Computed values

tetragonal Zr<sub>4</sub>FeNi intermetallic (I422, tetragonal); BLYP (remark: doubtful: it includes the strain energy of another functional's geometry); energy of mixing from Zr2Ni and Zr2Fe in the I4/mcm structure: 12.06 meV/atom